Computed values

* a-In–Ga–Zn–O with cation ratio In:Ga:Zn = 2:1:3, H atom (neighbours Zn at 1.75 Å (which has 3 O), In at 1.88 Å (4 O); nearest O at 2.90 and 2.90 Å) at interstitial H (charge -1; as H on metal; nearest metals Zn at 1.7 Å, In at 1.9 Å, Zn at 2.9 Å, Zn at 3.4 Å and Ga at 3.5 Å): LAK on r2SCAN geometries (remark: such values missed their lab check, which had only other elements; a learned potential made the glass; usually not the lowest form at this charge; includes a lasting rearrangement of the glass) ²H quadrupolar coupling constant (C_Q) 0.062 MHz, asymmetry parameter η of the electric field gradient tensor 0.21
* gaseous MoCl4(NEtMe), name: tetrachloro(ethylmethylamido)molybdenum: binary-encounter-Bethe (BEB) theory on G0W0 levels//ωB97X-D3(BJ) (remark: not checked against measurements) maximum total ionisation cross section by electron impact 30.2 Å², electron kinetic energy at the ionisation cross-section peak (E_peak) 70 eV
* gaseous EtPO3H2, name: ethylphosphonic acid: binary-encounter-Bethe (BEB) theory on G0W0 levels//ωB97X-D3(BJ) (remark: not checked against measurements) electron kinetic energy at the ionisation cross-section peak (E_peak) 84 eV
* indium zinc oxide (amorphous, 2 In per 1 Zn), O atom (bonded to 2 In and 1 Zn at 1.88 to 2.07 Å), quenched, defect-free, sample ID 4: HSE06 on r2SCAN geometries (remark: such values missed their lab check; a learned potential made the glass) ¹⁷O quadrupole coupling C_Q (eQV_zz/h) 5.45 MHz